When InBN2 in P3m1 is calculated with PET-OMAD-S (machine-learned potential) (remark: doubtful: the cell is unstable against strain in DFT), the single-crystal elastic constant C11 is 97.77 GPa, the single-crystal elastic constant C12 is 248.5 GPa, the single-crystal elastic constant C13 is 110.1 GPa, the single-crystal elastic constant C33 is 547.2 GPa and the single-crystal elastic constant C44 is 62.77 GPa. When hexagonal ordered InGa$_{0.5}$Al$_{0.5}$O$_3$ in No. 187 (+1.5% [0001] uniaxial strain) is calculated with PBEsol, the static dielectric constant κ is 11.7.